DFT results

[1-10] asymmetric tilt boundary Σ3(55-4)/(-1-18) in BCC Mo by DFT (r2SCAN) → shortest Mo-Mo distance 2.49 Å